First-principles data

compound & system & functional & remark & result \\
\hline
hydroxylated m-HfO₂(1̄11) (2.3 terminal OH/nm², 2.3 bridging OH/nm²) & reaction Ru(tmm)(CO)3 → RuC7H6O3* (in which the surface's O-H bond parts; Ru(tmm)(CO)3 = tricarbonyl(trimethylenemethane)ruthenium) at a full inhibitor layer of (dimethylamino)trimethylsilane (bound by SiMe3(NMe2) + H* → SiC3H9* + C2H7N; 3.1 per nm²), 1.31 nm² of surface per supercell & r2SCAN+rVV10 & not checked against measurements; other bonds change too & reaction energy (from the separated reactants to the adsorbed products) 2.65 eV \\
clean Cu(111) & reaction [C5H4N]* + Ru(PhEt)(Et-chd) → [C5H4N]Ru(PhEt)* + Et-chd (Ru(PhEt)(Et-chd) = (1-ethyl-1,4-cyclohexadiene)(ethylbenzene)ruthenium) at a full inhibitor layer of pyridine (bound by pyridine → C5H4N* + ½ H2; 4.7 per nm²), less one molecule per cell,, 1.48 nm² of surface per supercell & r2SCAN+rVV10 & not checked against measurements & reaction energy (from the separated reactants to the separated products) 0.16 eV \\
bare TiN(100) & reaction [C3H7O]* + MoO2Cl2 → Cl* + [C3H7O]MoO2Cl at a full inhibitor layer of isopropanol (bound by iPrOH → C3H7O* + ½ H2; 5.0 per nm²), 1.78 nm² cell & optB88-vdW//r2SCAN+rVV10 & not checked against measurements & reaction energy (from the separated reactants to the separated products) 0.21 eV \\
clean Ru(0001) & reaction MoO2Cl2 → MoOCl2* + O* at a full inhibitor layer of butanal (bound by butanal → C4H7O* + ½ H2; 3.8 per nm²), 1.57 nm² of surface per supercell & r2SCAN+rVV10 & not checked against measurements; the inhibitors move aside, over an unknown barrier & reaction energy (from the separated reactants to the adsorbed products) -1.44 eV \\
clean W(110) & reaction [C6H6N]* + MoCp2H2 → H* + [C6H6N]MoH(C5H5)2* (MoCp2H2 = bis(cyclopentadienyl)dihydridomolybdenum) at a full inhibitor layer of aniline (bound by aniline → C6H6N* + ½ H2; 2.7 per nm²), 1.48 nm² of surface per supercell & r2SCAN+rVV10 & not checked against measurements & reaction energy (from the separated reactants to the adsorbed products) -0.45 eV \\
α-cristobalite SiO2(101) with 4.9 single silanols per nm² & reaction O-H* + HfCl4 → O-HfCl3* + HCl at a full inhibitor layer of (dimethylamino)trimethylsilane (bound by SiMe3(NMe2) + H* → SiC3H9* + C2H7N; 2.5 per nm²), 1.63 nm² cell & ωB97M-V//r2SCAN+rVV10 & not checked against measurements & reaction energy (from the separated reactants to the adsorbed products) 0.20 eV; reaction energy (from the separated reactants to the separated products) 0.40 eV \\